Computed values

Zr5VSb2 in I4/mcm, (110) surface | r2SCAN | surface energy 1.28 J/m²
Er3 Ni6 Sn5 in Immm, #71, (0 1 2) face, spin-unpolarized | r2SCAN | surface energy 1.12 J/m²
Ga9 Rh3 Y2 in Cmcm, #63, (0 1 0) face | r2SCAN | surface energy 1.41 J/m²
Al12 Cd1 O19 in P6₃/mmc, #194, (0001) face | r2SCAN+rVV10 (remark: may be polar) | surface energy 1.87 J/m²
Nb2 O13 Se4 in Pc, #7, (1 1 0) face | r2SCAN+rVV10 (remark: may be polar) | surface energy 0.61 J/m²
F1 In1 O1 in Fddd, #70, (0 1 1) face, another cut of the same face | r2SCAN (remark: may be polar) | surface energy 1.27 J/m²
As1 In3 Se3 in R3m, #160, (213̄1) face | r2SCAN+rVV10 | surface energy 0.38 J/m²
Rh2 Sn1 in Pnma, #62, (0 1 3) face | r2SCAN+rVV10 | surface energy 1.86 J/m²
wurtzite-derived BeSiN₂, (1 1 0) face | r2SCAN (remark: may be polar) | surface energy 2.73 J/m²
Li1 O4 Rh1 Sn1 in Imma, #74, (0 1 3) face | r2SCAN (remark: may be polar) | surface energy 1.36 J/m²
Ba2 Cu2 S3 in C2/m, #12, (4 0 1̄) face | r2SCAN | surface energy 0.35 J/m²
Ba1 Ca1 O6 Sr1 W1 in Cm, #8, (1 0 0) face | r2SCAN+rVV10 | surface energy 1.23 J/m²
RhSi in Pnma, (010) surface | r2SCAN | surface energy 1.88 J/m²
ordered WSe₀.₅S₁.₅ in P3m1, #156, (112̄0) face | r2SCAN+rVV10 | surface energy 2.14 J/m²
Ba4P2O in Cmce, (111) surface | r2SCAN | surface energy 0.51 J/m²
Ag1 O6 Ta1 W1 in Ima2, #46, (1 1 0) face | r2SCAN+rVV10 | surface energy 0.97 J/m²
Co2 Fe8 Ga1 in C2/m, #12, (3 1 0) face | r2SCAN | surface energy 2.52 J/m²
Co4 Mn1 Ti3 in Im3̄m, #229, (2 1 1) face | r2SCAN | surface energy 2.68 J/m²
ScAs3S6 in R-3, (14-50) surface | r2SCAN+rVV10 (remark: perhaps lowered by a distortion) | surface energy 0.17 J/m²
BaRh6B4 in P6/mmm, (30-31) surface | r2SCAN | surface energy 1.65 J/m²
Bi3OTe3 in P63/m, (20-21) surface | r2SCAN+rVV10 | surface energy 0.37 J/m²
kesterite Ag2ZnGeS4 in I-4, (110) surface | r2SCAN+rVV10 | surface energy 0.71 J/m²
ordered Hf₀.₅Zr₀.₅N in R3̄m, #166, (101̄4) face | PBEsol | surface energy 1.66 J/m²
Br1 K1 O4 in I4₁/a, #88, (1 0 5) face | r2SCAN | surface energy 0.41 J/m²